DFT results

Crystal; Symmetry; Case; Method; Calculated lowest direct band-gap energy E_dir [eV]; measured
CaK2Br4; I4/mmm; -; DD-PBE0; 6.902; -
Na4SeO5; I4; on the lattice of Na4TeO5; DFT (LDA); 1.594; -
SOCl2; P21/c; at 1 GPa; DFT (LDA); 3.257; -
wurtzite GaAs; P63mc; +3.6% shear strain between [0001] and [1-100]; DFT-PBEsol; 0.341; unstrained GaAs (F-43m): band gap 1.5 eV (0 K)